First-principles data

[HSE06 hybrid DFT] HfTiW14 [Cmmm, orthorhombic], neutral W vacancy (VW) (site 3 of 6), vs. pure elements, 32 atoms/cell (remark: doubtful: it includes the strain energy of another functional's geometry): E_form = 3.53 eV
[r²SCAN+rVV10] Hf2ZrSn2Se10 [P-3m1, trigonal], neutral Se vacancy (VSe) (site 4 of 5), vs. pure elements, 45 atoms/cell (remark: doubtful: it includes the strain energy of another functional's geometry): E_form = 3.50 eV
[HSE06 hybrid DFT] Ga6AlAsSb6 [Imm2, orthorhombic], neutral Al antisite on the Sb site (AlSb) (site 3 of 3), vs. pure elements, 28 atoms/cell (remark: doubtful: it includes the strain energy of another functional's geometry): E_form = 2.37 eV
[DFT (PBEsol)] Ti8C5O3 [R-3m, rhombohedral], neutral Ti vacancy (VTi) (next to 4 C and 2 O), vs. pure elements, 32 atoms/cell: E_form = 5.26 eV
[rVV10] Pt2S3Se [P3m1], neutral Se-on-S antisite (site 3 of 6), 36-atom cell, from the pure elements: E_form = 0.17 eV
[PET-OMat-S (machine-learned potential)] Ta3Mo3C4 [P4mm, tetragonal], neutral Mo vacancy (VMo) (site 1 of 3), vs. pure elements, 40 atoms/cell: E_form = 2.31 eV
[HSE06 hybrid DFT] In7AlAs8 [Pmm2, orthorhombic], neutral In vacancy (VIn) (site 4 of 5), vs. pure elements, 32 atoms/cell: E_form = 4.31 eV
[PET-OMat-S (machine-learned potential)] MgCd3SeTe3 [Pmm2, orthorhombic], neutral Te vacancy (VTe) (site 1 of 3), vs. pure elements, 32 atoms/cell: E_form = 2.43 eV
[SevenNet-0 (machine-learned potential)] Ba2GeTe2F2 [P-4m2, tetragonal], neutral Ba vacancy (VBa), vs. pure elements, 28 atoms/cell: E_form = 3.89 eV
[HSE06 hybrid DFT] BaAgGa6 [P4/mmm], neutral Ag vacancy, 32-atom cell, from the pure elements (remark: doubtful: it includes the strain energy of another functional's geometry): E_form = 0.47 eV
[HSE06 hybrid DFT] ScCu5Ga7 [C2, monoclinic], neutral interstitial C (C_i), vs. pure elements, 26 atoms/cell (remark: doubtful: it includes the strain energy of another functional's geometry): E_form = 3.22 eV
[MACE-MPA-0 (machine-learned potential)] In5Al3Sb8 [Cm, monoclinic], neutral In vacancy (VIn) (site 4 of 5), vs. pure elements, 48 atoms/cell: E_form = 1.14 eV
[HSE06 hybrid DFT] Mg2VO3 [Immm, orthorhombic], neutral O vacancy (Vac_O) (site 2 of 2), vs. pure elements, 48 atoms/cell (remark: doubtful: it includes the strain energy of another functional's geometry): E_form = 6.23 eV
[r2SCAN meta-GGA] SrCu3O4 [Pm-3n, cubic], neutral O vacancy (VO), vs. pure elements, 32 atoms/cell: E_form = 2.02 eV
[DFT (PBEsol)] BeZn2Se2Te [P3m1], neutral Zn-on-Te antisite, 24-atom cell, from the pure elements: E_form = 4.13 eV
[r2SCAN meta-GGA] beta-UCdO4, neutral Cd vacancy (VCd), vs. pure elements, 24 atoms/cell: E_form = 6.10 eV